Computed values

Nb3Te5 (P1)
functional: r2SCAN+rVV10
mean atomic volume: 26 A^3/atom

LaCuGe$_{3}$ (P2/m, #10)
functional: DFT-r2SCAN
Re(ε) at 633 nm: 0.18
imaginary dielectric function ε$_{2}$(633 nm): 21

Sc$_{5}$IrAg$_{4}$ (P4/mmm, #123)
functional: DFT-r2SCAN
Sc 3d PDOS at E$_{F}$ (states/eV/Sc atom): 0.84
Ir 5d PDOS at E$_{F}$ (states/eV/Ir atom): 0.62
Ag 4d PDOS at E$_{F}$ (states/eV/Ag atom): 0.071

LaAu$_{2}$Sn$_{3}$ (C2/m, #12)
functional: DFT-r2SCAN
unscreened plasma energy of the conduction electrons: 2.91 eV
minimum Drude plasma frequency over polarization directions: 2.40 eV
first (lowest) plasmon energy: 12.59 eV
quasi-static Q$_{LSPR}$ (−ε$_{1}$/ε$_{2}$) at 633 nm: 0.28
solar absorptance α$_{s}$ (opaque): 37 %
light transmittance τ$_{v}$ of a 10 nm layer: 20 %